Calculated properties

With r2SCAN, we obtain for Cs3Au3As2 (Cmce) a net spin moment of 0.00 μB per atom.
Calculations on ZnSnP2 (zinc tin diphosphide) (#160) with r2SCAN yield an atomic volume of 22.6 Å3/atom.
With PBE, we obtain for Cr6IrSi (#200) a net spin moment of 0.00 μB per atom.
Calculations on BiCdO2I (#38) with G₀W₀@r2SCAN (with r2SCAN's spin-orbit coupling added) yield a calculated minimum direct band gap (G0W0+SOC) of 2.90 eV and a lowest direct bandgap relative to the fundamental bandgap (one-shot GW with spin-orbit interaction) of 0.11 eV.
Calculations on CsMnBr4 (#148) with r2SCAN+U yield a net spin moment of 0.67 μB per atom.
With r2SCAN+rVV10, we obtain for GdBiI6 (#163) a density ρ of 5.44 g cm⁻³, an energy above the convex hull of competing phases of 4 meV/atom and a cohesive energy of the solid of 2.99 eV per atom.
Calculations on MgV2Te2Se (#40) with r2SCAN+rVV10 yield an atomic volume of 22.1 Å3/atom.
Calculations on TlAgF4 (#140) with r2SCAN yield a formation enthalpy of -1.73 eV per atom.
Calculations on BaSbF5 (#129) with PBE yield a formation enthalpy of -3.01 eV per atom.
With r2SCAN, we obtain for Li2BaSr(PO4)2 (P-3) a net spin moment of 0.00 μB per atom.
Calculations on AlP (aluminum monophosphide) (#184) (non-spin-polarized) with r2SCAN yield a density ρ of 1.90 g cm⁻³ and a cohesive energy of the solid of 4.08 eV per atom. Experimentally, AlP (F-43m) has a cohesive energy of 193 kcal/mol (four-coordinate structure). Experimentally, AlP (cubic, F-43m) has a density of 2.4 g/cm³ (300 K).
Calculations on VF2 (vanadium difluoride) (#205) with PBE yield a density ρ of 4.26 g cm⁻³, an energy above the convex hull of competing phases of 139 meV/atom and a cohesive energy of the solid of 4.99 eV per atom. Experiment gives VF2 (P42/mnm) a density of 3.96 g/cm³ (293 K).
With r2SCAN, we obtain for KLiPt (#194) a shear modulus μ of 14 GPa and a tensile modulus of 36 GPa.
Calculations on YSc6Rh2 (#15) with PBE yield a density ρ of 4.57 g cm⁻³, an energy above the convex hull of competing phases of 13 meV/atom, a cohesive energy of the solid of 4.95 eV per atom and an electronic density of states at the Fermi level N(E_F) of 1.27 per eV per atom.
Calculations on ScOs2 (#194) with r2SCAN yield a net spin moment of 0.00 μB per atom.
Calculations on Pr8Ru4I3 (R-3m) with r2SCAN yield a formation enthalpy of -0.58 eV per atom.
With HSEsol, we obtain for NiAs-type baria (#194) a formation enthalpy of -2.52 eV per atom. Experiment gives BaO (Fm-3m) a formation enthalpy of -553.5 kJ/mol.
Calculations on KLaMg7As6 (#149) with r2SCAN yield a calculated bandgap energy of 1.32 eV.
With r2SCAN+rVV10, we obtain for CsMn4SbP2 (P4mm) an atomic volume of 22.8 Å3/atom.
Calculations on CsRb2P (P63mc) with r2SCAN+rVV10 yield a formation enthalpy of -0.32 eV per atom.
With r2SCAN, we obtain for Ta6Ni7Ir2Pt5 (#8) a shear modulus μ of 86 GPa and a tensile modulus of 232 GPa.
Calculations on PbHgIn2Te4 (#23) with r2SCAN+rVV10 yield a net spin moment of 0.00 μB per atom.
Calculations on IrSeBr (#59) with r2SCAN+rVV10 yield a net spin moment of 0.00 μB per atom.
With HSE06, we obtain for NaLiAl2Te4 (I-4) a calculated smallest valence-to-conduction band separation at the same k-point of 3.29 eV, a density ρ of 3.82 g cm⁻³ and an energy above the convex hull of competing phases of 15 meV/atom.
Calculations on Gd2Ir3BeSi4 (P-4m2) with r2SCAN yield a maximum local moment m_max of 7.08 μB, a saturation magnetization of 0.00 T, a magnitude of the spin polarization at the Fermi level of 0.0 % and an energy change from FM to the most stable non-FM ordering of -8 meV per magnetic atom.
With r2SCAN, we obtain for Cs2(OH)2·H2O (#5) a calculated bandgap energy of 4.39 eV.
With r2SCAN, we obtain for Ag2TaNbS4 (#187) a net spin moment of 0.00 μB per atom.
Calculations on Fe2UO6 (#4) with r2SCAN yield a density ρ of 6.94 g cm⁻³, an energy above the convex hull of competing phases of 47 meV/atom and a cohesive energy of the solid of 5.87 eV per atom.
With r2SCAN+rVV10, we obtain for CsCuUTe3 (Cmcm) a net spin moment of 0.00 μB per atom.
Calculations on Th(SeO3)2 (thorium(IV) selenite) (#58) with HSE06 yield a calculated smallest valence-to-conduction band separation at the same k-point of 5.98 eV.
Calculations on Rb2PdBr4 (C2/m) with r2SCAN yield an atomic volume of 36.8 Å3/atom.
With r2SCAN, we obtain for Li2WS4 (#112) a formation enthalpy of -0.97 eV per atom.